DFT results

According to r2SCAN+U, TaMo2O6 (No. 102) has a largest altermagnetic splitting of 0.34 eV, a mean altermagnetic splitting of 0.081 eV and a lead of the best altermagnetic order over the best other of 1.9 meV per magnetic atom.

At the PBEsol level, the (001) V4BeC4 surface (No. 87) shows a surface energy of 2.0 J/m2.